Computed values

r2SCAN+rVV10 gives polar orthorhombic Hf0.5Zr0.5O2 (space group 29) with a cation-site Sn fraction of 6.25% ((001) film, 0% biaxial strain, one Hf15Zr15Sn2O64 SQS) a mean BEC of Sn of 4.58 e, a mean BEC of Hf of 5.23 e, a mean BEC of Zr of 5.32 e and a mean BEC of O of -2.62 e. ωB97M(2)//PBE0-D3(BJ) predicts that the gas-phase reaction Al(N(CH3)2)2Br → AlH(N(CH3)2)Br + CH3NCH2 (remark: the same calculation in ωB97M-V missed its lab check on main-group barriers) has an enthalpy barrier at 298 K for one step of 180.0 kJ/mol. RPBE ΔSCF on r2SCAN+rVV10 geometries gives a surface Mo atom (bonded to H and 10 Mo, and to S of the adsorbate; 0.1 Å above the adsorbate-free surface's top heavy atom) beside reacted BuSH (split into C4H9S (on Mo) and H (on Mo)) on bare Mo(110) (coverage 0.89 per nm²) (remark: its lab check passed, but had no case like this; other products may be lower) a Mo 3d5/2 core-electron binding energy (CEBE) from EF on a scale anchored to one measured line of 227.80 eV and a Mo 3d5/2 chemical shift referenced to the substrate's own Mo 3d5/2 line of -0.10 eV. r2SCAN on HSE06 geometries gives the V(P)–V(Ga) pair in zinc-blende gallium phosphide (charge -1, spin 1/2, about Cs symmetry, nucleus: P with 4 Ga at 2.36 to 2.37 Å, 5.84 Å from the atom with the most spin, mean of 2 alike) (remark: this charge is never the stable one; the isotropic part lacks core polarization) a ³¹P Fermi contact hyperfine constant of 24.9 MHz and a ³¹P dipolar HFC A_dip (A∥ = A_iso + 2A_dip) of 2.92 MHz. RPBE//rev-vdW-DF2 predicts that the reaction Co(iPr-dad)2(g) + 2 SiH3N(CH3)2(g) → CoSi2(s) + 2 HN(CH3)2(g) + 10/3 CH3CCH(g) + 2 CH3CN(g) + C2H4(g) + 19/3 H2(g) + N2(g) (iPr-dad: 1,4-diisopropyl-1,4-diazabutadiene) (remark: this method missed its lab check, putting depositions too far uphill) has an E_elec(products) − E_elec(reactants) of 6.82 eV, a Gibbs reaction energy at 200 °C, all gases at 1 bar each of -3.62 eV, a Gibbs reaction energy at 300 °C, all gases at 1 bar each of -5.48 eV and a Gibbs reaction energy at 400 °C, all gases at 1 bar each of -7.35 eV. r2SCAN+rVV10 predicts that atomic O adsorbed on GaN(0001), with OH on three in four of the top Ga atoms and H2O on the rest (coverage 0.95 per nm²) (remark: the slab has an unscreened polarization field; the surface is metastable, as it has a lower form; a bond of the surface opens) has a Q_Bader(adsorbate), net of -0.88 e, an adsorbate-induced shift of the vacuum level of 0.14 eV and a size of the Hirshfeld-partitioned spin moment on the adsorbed species of 0.00 μB. r2SCAN + Landauer transport gives Ti-doped Σ5 (210)[001] symmetric tilt grain boundary in fcc Cu (dopant on Cu site, 1.17 dopant atoms/nm²) (remark: this method missed its lab check on pure metals' clean boundaries; the solute changed the boundary's structure; may not be converged) an excess specific resistance relative to the clean boundary of 0.16 fΩ m², a RA of 0.301 fΩ m², a mean electron reflection probability of 25.9 % and a specific Landauer conductance (per unit area) of 0.8584 ×10¹⁵ S/m². DD-PBE0 + transition-state theory with r2SCAN prefactors gives interstitial H in amorphous In-Ga-Zn oxide (In:Ga:Zn = 5:1:6) (162-atom sample no. 5) (remark: a learned potential made the glass; the activation energy is too high, to judge by measurements) an Ea from an Arrhenius fit of the defect diffusivity over 100–400 °C, charge state +1 of 1.05 eV and a common logarithm of the pre-exponential diffusion constant D₀ in cm² s⁻¹, charge state +1, 100 to 400 °C of -1.5. r2SCAN+rVV10 predicts that a C atom (bonded to H, N and 2 C; one of 2 alike) of intact adsorbed SiH3(NiPr2) on bare (100)-oriented silicon surface with asymmetric dimers in a primitive (2×2) pattern (adsorption density 0.85 nm⁻²) (remark: at best metastable, as a reacted form is lower) has a bonded C–H distance of 1.10 Å, a bonded C–N distance of 1.48 Å, a shortest C–C bond length of 1.52 Å, a longest C–C bond of 1.53 Å and a vertical offset Δz from the highest non-H atom of the pre-adsorption surface of 3.2 Å. RPBE//r2SCAN+rVV10 gives the reaction MoCp2H2 → MoH2(C5H5)* + C5H5* (MoCp2H2 = bis(cyclopentadienyl)dihydridomolybdenum) on clean Pt(111) surface (lateral cell area: 1.07 nm²) (remark: r2SCAN+rVV10 missed its lab check on barriers; a higher saddle may lie on the way; its electronic state is in doubt; the path was followed in a higher electronic state) an ETS − E(separated reactants) of -0.12 eV. r2SCAN-D4//PBE0-D3(BJ) predicts that the gas-phase reaction Y(OtBu)3 + NH3 → Y(NH2)(OtBu)2 + tBuOH (remark: not checked against measurements) has a reaction enthalpy at 298 K of 81.8 kJ/mol. DFT-r2SCAN predicts that W at the Σ11 (113)[1-10] symmetric tilt grain boundary in fcc Ir (substituting for Ir 2.3 Å from the boundary plane, one solute atom per 0.86 nm²) (remark: this method missed its lab check) has an E_seg vs. substitutional solute in bulk Ir (E_seg < 0: segregation favored) of -0.05 eV. optB88-vdW//rev-vdW-DF2 predicts that Ru(cyclo[CCHCHCHCHCH]) adsorbed on Ru(0001) (remark: the same calculation in rev-vdW-DF2 missed its lab check) has a formation energy (reference species: Ru(s), CH4(g), H2(g)) of 6.15 eV. r2SCAN+rVV10 gives one H2O molecule in amorphous HfSiO4 (at one cell's lowest site, centred 2.52 Å from the nearest atom of the undisturbed glass, closest contact H to O 2.16 Å, at rest) (remark: a learned potential made the glass; for the intact gas, which may also react with the glass) a highest harmonic frequency of the guest (host atoms fixed) of 3720 1/cm, a 2nd highest harmonic normal-mode frequency of the gas species with the glass network fixed of 3570 1/cm, a 3rd highest harmonic frequency of the guest (host atoms fixed) of 1620 1/cm, a 4th highest guest harmonic frequency in the frozen-host approximation of 600 1/cm, a 5th highest guest harmonic frequency in the frozen-host approximation of 500 1/cm and a 6th highest guest harmonic frequency in the frozen-host approximation of 390 1/cm. DFT-PBEsol predicts that the Σ9 (114)[1-10] symmetric tilt grain boundary in CsCl-type IrAl (remark: not checked against measurements) has an EGB of 1.325 J/m^2. r2SCAN + T-matrix and Boltzmann transport gives Sn on Al's site in wurtzite AlN (P63mc) (charge +1, no free-carrier scattering, 1e20 defects/cm³) (remark: this method missed its lab check on dopants that give free carriers; the defect's scattering is probably a little low) a lattice thermal conductivity perpendicular to the c axis at 300 K of 137 W m-1 K-1 and a c-axis lattice thermal conductivity κL at 300 K of 138 W m-1 K-1.